Compound & Symmetry & System & Functional & Remark & Result \\
\hline
Zr2ZnIn3 & Cmmm & - & anisotropic Eliashberg theory in r2SCAN & - & anisotropic Eliashberg T_c (r2SCAN, with any spin-orbit correction) 0.0 K \\
calcium tin oxide CaSnO3 & Pnma & - & HSE & - & calculated smallest direct gap 4.37 eV \\
GdZnGa3 intermetallic & Pm-3m & - & r2SCAN+rVV10, with independent particles & - & imaginary part of the film's refractive index at 193 nm 2.32; film n at 193 nm 0.76 \\
tantalum rhodium phosphide TaRhP & Pnma & - & r²SCAN & - & shear elastic modulus 82 GPa; E-modulus 224 GPa \\
calcium dysprosium tantalum oxide Ca2DyTaO6 & P21/c & - & r2SCANh, of the electrons alone, at long wavelengths & - & birefringence δ 0.023; real part of the refractive index 1.977 \\
In2SbAs & I-42d & - & Boltzmann equation in r2SCAN+rVV10 & without scattering by electrons & ratio of largest to smallest principal lattice thermal conductivity at room temperature from the phonon Boltzmann equation at the r²SCAN level 1.05; smallest principal value of the lattice thermal conductivity tensor at room temperature from the Boltzmann transport equation with r²SCAN 12.13 W m-1 K-1; isotropically averaged lattice contribution to the thermal conductivity at room temperature (vdW-corrected r2SCAN) 12.5 W m-1 K-1 \\
La2YIr intermetallic & Pnma & - & GGA-PBEsol & - & enthalpy of formation -0.4 eV atom⁻¹ \\
lanthanum tungsten oxide La2W2O9 & P-1 & temperature: 300 & GGA-PBEsol & - & PBEsol phonon thermal conductivity in the c direction at room temperature from the Boltzmann transport equation 1.89 W m-1 K-1 \\